## YTi2Ga4 (I4/mmm), neutral Ti-on-Ga antisite, 28-atom cell, from the pure elements
PET-OMAD-S (machine-learned potential) results
E$_{form}$: 1.07 eV

## MgZnBr4 (P2/m)
PBE+D4 results
calculated band-gap energy: 3.27 eV

## LaNbGe3 (P63/mmc)
SevenNet-0 (machine-learned potential) results
bulk modulus B: 95 GPa

## TaS$_{2}$, Bi at the Ta position in a sheet, at an equibiaxial in-plane strain of +4%, 1 of every 12 replaced
PBE results
a-axis length: 3.475 Å
thickness d from the bottommost to the topmost atom: 3.145 Å
mean dopant-site bond length (CN = 6): 2.809 Å
relative change in area per atom: 0.000 %

## Cu2Sb (P4/nmm)
PBE results
average DOS within approximately ±0.2 eV of the Fermi level: 0.308 states/eV per atom

## tetragonal BeTa$_{2}$ (I4/mcm, tetragonal), (101)-oriented surface, 5.7 Å slab
PBEsol results
E$_{vac}$ − E$_{F}$: 4.21 eV

## hexagonal In$_{7}$Bi (P-6m2, hexagonal), Pb at the In position (site 3 of 3), x_Pb = 7.14%
LAK results
remark: doubtful: the k-mesh, or the interpolation on it, may be too coarse
average DOS within approximately ±0.4 eV of the Fermi level: 0.423 states/eV per atom

## monoclinic In$_{2}$Al$_{2}$GaAs$_{5}$ (C2, monoclinic)
vdW-DF results
remark: doubtful: the gap is so narrow that the bands may be inverted
harmonic average of the effective mass of holes over crystal directions: 0.053 m_0

## monoclinic Pt$_{2}$GeSi (P2$_{1}$/c, monoclinic)
PBEsol results
minimum atomic pair distance r$_{min}$: 2.409 Å

## AgLiCl2 (R-3m), (10-10) surface, 4.3 Å film
PBE results
remark: doubtful: it includes the strain energy of another functional's geometry
surface energy γ: 0.16 J m-2

## ReMoW$_{2}$S$_{8}$, neutral S-on-W antisite defect in a sheet, 36-atom cell, chemical potentials of the pure elements
PBEsol results
E$_{form}$: 3.92 eV

## rhombohedral TlAuP$_{2}$ (R3m, rhombohedral)
PET-MAD-S 1.6 (machine-learned potential) results
mean atomic volume: 23.9 A^3/atom